When lithium hexahydridoplatinate(IV) (Fm-3m) is calculated with r²SCAN, the mean atomic volume is 8.3 Å³/atom.
We ran r2SCAN+rVV10 on Sb incorporated on the Se sublattice (SbSe) (site 6 of 8) in Ta2ZrHfSe8 (Cm) (substitution level 1/16) and found that its average DOS within approximately ±0.4 eV of the Fermi level is 0.358 states/eV per atom.